{"formula": "As2Ga2AlSb5", "sg": "R3m", "xc": "r²SCAN", "remark": "without LO-TO splitting", "highest-frequency Γ mode without LO–TO splitting [1/cm]": 328}